[r²SCAN with HSE06 band edges] Ni5Ga3 deposited on c-BN(110) (remark: this method failed its lab check): n-type Schottky barrier height = 3.02 eV, p-type Schottky barrier height = 2.76 eV
[r²SCAN+rVV10 with HSE06 band edges] ThO2(111) (fluorite type) with an Al3Sc(111) overlayer: n-type Schottky barrier height = 1.68 eV
[r²SCAN+rVV10] hexagonal MoSe2(0001) on top of hexagonal WS2(0001): work of interfacial separation = 0.39 J/m2, shortest interatomic distance across the interface = 3.61 angstrom, interface dipole barrier = 0.00 eV
[HSE06] cubic InP(110) on a tetragonal AlInAs2(100) [zincblende (110)] substrate, lattice match 3 (remark: this method missed its lab check): valence-band offset (film minus the substrate) = -0.26 eV, conduction-band offset (film minus the substrate) = -0.28 eV